First-principles data

Bi2O3 (Fd-3m)
functional: r²SCAN+rVV10
mass per unit volume: 8.83 g/cm3
ΔE vs. competing phases: 50 meV per atom
cohesive energy of the solid: 3.99 eV/atom
experimental value: Bi2O3 (P21/c): cohesive energy 1735.6 kJ/mol, or 3.5977 eV per atom (298 K, standard enthalpy of atomisation); Bi2O3 (α, P21/c): density 9.39 g/cm³

MgHg2CdS4 (I-42m)
functional: r²SCAN+rVV10
mass per unit volume: 5.62 g/cm3
ΔE vs. competing phases: 42 meV per atom
cohesive energy of the solid: 2.82 eV/atom